{"formula": "Ti₂CN", "sg": "P3̄m1", "case": "+0.75% uniaxial strain along [0001]", "xc": "LDA", "density of states within about 0.2 eV of the Fermi level [states/eV per atom]": 0.417, "mean Fermi velocity [10⁵ m/s]": 3.778}
{"formula": "Mg₂GeSiO₆", "sg": "R3", "xc": "PBE", "hole mass (harmonic mean over directions) [m_e]": 2.224}
{"formula": "Cd₂Mg₂SeTe₃", "sg": "Fmm2", "case": "+0.8% biaxial strain in the (001) plane", "xc": "PET-OMAD-S+D3(BJ) (machine-learned potential)", "volume [Å³/atom]": 30.9}
{"formula": "TiPbSe₃", "case": "ultrathin sheet", "xc": "HSEsol", "calculated band gap [eV]": 0.00}